Simulation summary

DFT-HSE06 predicts that boron on the oxygen site in MgO has a shortest B–Mg separation, defect charge 0 of 2.22 angstrom, a boron displacement from the lattice site in the 0 charge state of 0.00 angstrom, a shortest B–Mg separation, defect charge -2 of 2.12 angstrom and a boron displacement from the lattice site in the -2 charge state of 0.00 angstrom.

PBEsol (partly with r2SCAN force constants) + T-matrix and Boltzmann transport gives tellurium at a substitutional site in Ge (charge +2, no free-carrier scattering, 1e20 defects/cm³) (remark: the same calculation in r2SCAN missed its lab check on dopants that give free carriers; from a small supercell, whose images affect the defect strongly; the host's gap nearly or wholly closes in this functional) a defect contribution to the mean phonon scattering rate at 0.5 THz of 0.025 ns⁻¹, a defect contribution to the mean phonon scattering rate at 1 THz of 0.60 ns⁻¹, a defect contribution to the mean phonon scattering rate at 1.5 THz of 11 ns⁻¹, a defect contribution to the mean phonon scattering rate at 2 THz of 43 ns⁻¹, a defect contribution to the mean phonon scattering rate at 3 THz of 24 ns⁻¹ and a defect contribution to the mean phonon scattering rate at 4 THz of 25 ns⁻¹.

RPBE//rev-vdW-DF2 gives the reaction Mo(NH)I2* + H* → Mo(NH)I* + HI* on Mo/N-terminated β-Mo2N(001) (remark: this method puts whole depositions too far uphill; the program warned about an electronic state) a ΔE_rxn (species adsorbed separately) of 1.65 eV.

LAK on r2SCAN geometries predicts that a Zn atom (bonded to 5 O at 1.95 to 2.24 Å) in amorphous indium-zinc oxide (1:5 In:Zn) (defect-free, quenched sample 2) (remark: such values missed their lab check; a learned potential made the glass) has a ⁶⁷Zn quadrupole coupling constant (C_Q) of -18.5 MHz.

RPBE//rev-vdW-DF2 gives CHCHCHCHCH on Ir(111) (remark: the same calculation in rev-vdW-DF2 missed its lab check) a formation energy relative to CH4(g) and H2(g) of 5.81 eV.

dielectric-dependent range-separated hybrid r2SCAN predicts that N on As's site in free-standing monolayer arsenene (buckled honeycomb) (remark: a charge is only barely stable; such values missed their lab check) has a transition level ε(1+/0) measured from the VBM of 0.06 eV, a donor ionization energy (1+/0) of 3.02 eV and an ε(+1/0) − E_vac of -6.23 eV.

r2SCAN+rVV10 predicts that NbCl5 on unpassivated RuAl(110) (coverage 1.00 per nm², intact) (remark: at best metastable, as a reacted form is lower in r2SCAN+rVV10) has a minimum Nb-Al distance between adsorbate Nb and surface Al of 2.62 angstrom, a minimum Cl-Ru distance between adsorbate Cl and surface Ru of 2.39 angstrom and a largest-magnitude change in Nb-Cl bond length on adsorption (signed) of 0.171 angstrom.

HSE06 (partly with r2SCAN force constants) + T-matrix and Boltzmann transport gives P on As's site in zinc-blende AlAs (F-43m) (neutral, 1e20 defects/cm³) (remark: the same calculation in r2SCAN missed its lab check) a κL reduction at room temperature of 36 % and a defect-induced thermal resistivity at room temperature of 5.6 m K/kW.

ωB97M-V/SMD//B3LYP-D4 with no outer waters gives the aqueous conversion of [Ge(C6H4O2)2(H2O)2] (octahedral, singlet, ligand bound by 4 phenolic O) to [Ge(C6H4O2)(C6H5O2)(OH)(H2O)2] (octahedral, singlet, ligand bound by 3 phenolic O, protonated at phenolic O) (balanced by liquid water; ligand, in any protonation state: catecholate) (remark: not checked against measurements) a change in standard Gibbs free energy at 25 °C of 16.6 kJ/mol.

scalar-relativistic PBE0 gives an isolated pair of neutral P and Se atoms (lowest electronic state found, relative to the separate atoms) (remark: not checked against measurements) a potential energy of interaction with the atoms 1.8 Å apart of -2.794 eV and a potential energy of interaction with the atoms 2 Å apart of -3.816 eV.

DFT-PBEsol gives wurtzite AlN co-doped with Mg (25% of cation sites) and W (8.33% of cation sites) (stress-free, one quasi-random Al32Mg12W4N48 cell) (remark: not checked against measurements) an a lattice parameter of 3.215 angstrom and a c-axis lattice parameter of 5.046 angstrom.

LAK on r2SCAN geometries predicts that a Ga atom (bonded to 4 O; 2.97 Å from the defect) at interstitial H (charge -1; as H on metal; nearest metals Zn at 1.6 Å, Zn at 1.7 Å, Zn at 2.9 Å, In at 2.9 Å and Ga at 3.0 Å) in a-InGaZnO (In:Ga:Zn = 5:1:3) (remark: such values missed their lab check; a learned potential made the glass; usually not the lowest form at this charge) has a C_Q (e²qQ/h) of ⁷¹Ga of 15.5 MHz.

ωB97M-V/SMD//B3LYP-D4 with 12 explicit outer waters gives the acid–base equilibrium [CeO(H2O)6]²⁺ ⇌ H⁺ + [Ce(OH)3(H2O)4]⁺ in aqueous medium (remark: this method missed its lab check; the method's mean absolute error on like measurements is 1.6 log units) an acid dissociation constant (pKa) at 25 °C of 6.4 and a standard free energy of reaction (ΔG°_r, 25 °C) of 36.6 kJ/mol.

transition-state theory on HSE06-D3(BJ)//r2SCAN+rVV10 gives the reaction N-H* + Ru(tmm)(CO)3 → N-Ru(CO)3(tmm·H)* (Ru(tmm)(CO)3 = tricarbonyl(trimethylenemethane)ruthenium) at a full inhibitor layer of methanesulfonic acid (bound by MeSO3H + NH2* → CH3SO3* + NH3; 3.4 per nm²), less one molecule per cell, on amorphous Si3N4, surface groups: 4.3 NH2/nm² + 4.3 NH/nm² (1.16 nm² cell, gas at 10 Pa) (remark: not checked against measurements; its edge-sharing tetrahedra may be unusually reactive; one patch of a glass that a learned potential made; the slab has a lower form; with estimated vibrations) a log10 k_fwd (k_fwd in s⁻¹, adsorbed reactant) at 250 °C of -6.0.

HSE06 on r2SCAN+rVV10 geometries gives the Ruddlesden–Popper (RP) compound Sr3Ti2O7 ((001) film at -1% biaxial strain, space group I4/mmm) (remark: not checked against measurements) a calculated bandgap of 3.5 eV.

rev-vdW-DF2 with HSE06 band edges predicts that a titanium interstitial defect in bixbyite Y2O3 (with the pure elements as reservoirs) (remark: a lower state may be missing; an unsure finite-size correction; not checked against measurements) has a formation energy (EF = Eg/2) of 0.79 eV and an energetically most favorable charge state, Fermi level halfway between VBM and CBM of 3 e.

r2SCAN-D4/SMD//B3LYP-D4 with 12 explicit outer waters predicts that aqueous complex formation ([Ca(H2O)8]^2+ + HPO4^2- = [Ca(HPO4)(H2O)7] + H2O) (ligand, in any protonation state: phosphate) (remark: the same calculation in ωB97M-V/SMD missed its lab check; the method's mean absolute error on like measurements is 1.9 log units) has a base-10 logarithm of the binding constant K at 25 °C of 5.1.

r2SCAN with semicore states predicts that an O atom (bonded to 5 Zn at 2.02 to 2.26 Å) in amorphous indium-zinc oxide (1:2 In:Zn) (defect-free, quenched sample 2) (remark: such values missed their lab check; a learned potential made the glass) has an oxygen-17 quadrupolar coupling C_Q of 1.97 MHz.

CCSD(T)//ωB97X-D3(BJ) predicts that the gas-phase dissociative ionization e⁻ + InMe3(CO) → InMe3 + CO⁺ + 2 e⁻ (remark: not checked against measurements) has a 0 K thermochemical threshold energy of 14.18 eV.

ωB97X-D3(BJ) predicts that the transition state of the gas-phase ligand exchange Ru(Me-amd)2(CO)2 + Si2H6 → RuH(Me-amd)(CO)2 + CH3NC(CH3)N(CH3)SiH2SiH3 (singlet path, step 1 of 2; Me-amd: N,N'-dimethylacetamidinate) has a Si–N distance (bond formed in the reaction) of 2.75 angstrom and a Si-N Mayer bond order (bond formed by the reaction) of 0.06.

LAK on r2SCAN geometries gives an O atom (bonded to 1 In, 1 Ga and 1 Zn at 1.81 to 2.03 Å) in non-crystalline InGaZnO4 formed by cooling at 3 kelvin per picosecond (defect-free, quenched sample 4) (remark: such values missed their lab check; a learned potential made the glass) an oxygen-17 quadrupolar coupling C_Q of 5.11 MHz.

transition-state theory on HSE06-D3(BJ)//r2SCAN+rVV10 predicts that the reaction O-H* + Mo(NtBu)2(NMe2)2 → O-Mo(NtBu)2(NMe2)* + HNMe2 (Mo(NtBu)2(NMe2)2 = bis(tert-butylimido)bis(dimethylamido)molybdenum) at a full inhibitor layer of aniline (bound by aniline + OH* → C6H6N* + H2O; 4.5 per nm²) on amorphous Al2O3 surface bearing 7.2 OH groups per nm² (1.11 nm² cell, gas at 10 Pa) (remark: not checked against measurements; a surface atom is drawn up, over an unknown barrier; crowded by its periodic images; from a constrained structure, not a true saddle; one patch of a glass that a learned potential made; the slab has a lower form; with estimated vibrations) has a log10 k_fwd (k_fwd in s⁻¹, adsorbed reactant) at 250 °C of -90.9.

DFT-r2SCAN predicts that an O atom (bonded to 1 In and 2 Ga; 1.64 Å from the defect) at interstitial H (charge -1; as a hydroxyl; nearest metals Ga at 2.5 Å, In at 2.5 Å, Ga at 2.6 Å, Ga at 3.0 Å and Ga at 3.0 Å) in a-InGaZnO (In:Ga:Zn = 2:3:1) (remark: not checked against measurements; a learned potential made the glass; it may ionize in a larger cell; metals trap two of the electrons, and in HSE06 such forms are almost never as stable as charge +1; without the cell's charged background, about 0.2 eV higher per unit of positive charge; with the core hole its sign may differ) has an initial-state O 1s core-level binding energy shift relative to the O average in the defect-free film of -0.10 eV and an initial-state chemical shift of the O 1s XPS binding energy from the same atom's defect-free value of -0.17 eV.

r2SCAN+rVV10 predicts that a loss peak (mostly the O-H stretch of OH bonded to Hf; the higher in wavenumber of 2 such) in the infrared difference spectrum (after less before, reacting groups only, field normal to the surface, 20 cm-1 line width) of the step Hf-O-H* + SiCl4 → Hf-O-SiCl3* + HCl (earlier: HfCl4 binds at O-H and loses Cl as HCl, then H2O replaces the grafted group's Cl with OH, releasing HCl (three times)) on SiO2(101) (α-cristobalite, 4.9 single silanols/nm²) (1.6 nm² cell) (remark: not checked against measurements; the product may have lower forms) has a magnitude of the negative IR difference peak per cell, as the intensity of one line of equal height of 100 km/mol.